DFT results

amorphous SiO2 with 4.1 OH per nm², surface O atom (bonded to H and Si, and to Al of the adsorbate; donating an H bond to O; 1.3 Å below the adsorbate-free surface's top heavy atom) beside intact adsorbed AlEt3, coverage 0.69 per nm² by r2SCAN ΔSCF on r2SCAN+rVV10 geometries (remark: its lab check passed, but had no case like this; one small patch, and a learned potential made the glass; the surface is metastable, as it has a lower form; at best metastable, as a reacted form is lower) -> BE(O 1s) relative to E_vac of the surface prior to adsorption (single-line experimental calibration) 539.36 eV, ΔBE(O 1s) vs. the substrate peak 1.16 eV, ΔBE_initial(O 1s) vs. substrate peak 1.02 eV, final-state contribution to the O 1s core-level shift relative to the substrate peak 0.14 eV